Calculated properties

Calculations on the surface step WF₆* + SiI₃* → WF₅* + SiFI₃* on the silicon-terminated (112) face of tetragonal WSi₂ with RPBE//rev-vdW-DF2 (remark: DFT didn't follow the whole path; further bonds break past the saddle) yield an activation barrier with respect to the separately adsorbed reactants of 1.17 eV.
With r2SCAN+rVV10//rev-vdW-DF2, we obtain for the surface reaction MoCl₄(ads) + B(ads) → MoCl₃(ads) + BCl(ads) on Mo(321) (remark: the same calculation in rev-vdW-DF2 missed its lab check; a lower path, on which other bonds change too, may exist; a reactant or product has no intact minimum) an activation barrier with respect to the separately adsorbed reactants of 1.15 eV.
Calculations on the surface reaction CH₂CHC(O)CHCHCHCH(ads) + O(ads) → CH₂CHC(O)CHCHCHC(ads) + OH(ads) on Ni(111) with r2SCAN+rVV10//rev-vdW-DF2 (remark: the same calculation in rev-vdW-DF2 missed its lab check; close to its periodic image, so may depend on the cell's size) yield an activation barrier with respect to the separately adsorbed reactants of 1.22 eV.
With r2SCAN+rVV10//rev-vdW-DF2, we obtain for the step SiCH₃(ad) + H(ad) → CH₄(ad) + Si(ad) on the Ni termination of δ-Ni₂Si(100) in the b < a < c cell setting (remark: the same calculation in rev-vdW-DF2 missed its lab check) an activation barrier with respect to the separately adsorbed reactants of 2.14 eV.
Calculations on the reaction Ru(hfac)* + O* → Ru(CF3C(O)CC(CF3)O)* + OH* on Ru(0001) (hfac: hexafluoroacetylacetonate) with optB88-vdW//rev-vdW-DF2 (remark: the same calculation in rev-vdW-DF2 missed its lab check; the barrier may be far too high, as the path may not begin at the reactant's lowest pose) yield an activation barrier with respect to the separately adsorbed reactants of 1.57 eV.
With RPBE//rev-vdW-DF2, we obtain for the surface reaction CH₃NC(CH₃)NCH(ads) + O(ads) → CH₃NC(CH₃)NC(ads) + OH(ads) on Rh(111) an activation barrier with respect to the separately adsorbed reactants of 1.51 eV.
Calculations on SiH₄_ad + Cl_ad → SiH₃_ad + HCl_ad on TiSi(210) (Si-terminated, b < c < a) with RPBE//rev-vdW-DF2 (remark: only an estimate, as no saddle converged) yield an activation barrier with respect to the separately adsorbed reactants of 1.30 eV.
Calculations on the reaction Al(CH3)2Cl2* + Ti(CH3)Cl2* → Ti(CH3)2Cl2* + Al(CH3)Cl2* on Al-terminated Al3Ti(110) with r2SCAN+rVV10//rev-vdW-DF2 (remark: the same calculation in rev-vdW-DF2 missed its lab check; may include the slab's own magnetism; close to its periodic image, so may depend on the cell's size; only an estimate, as no saddle converged) yield an activation barrier with respect to the separately adsorbed reactants of 0.83 eV.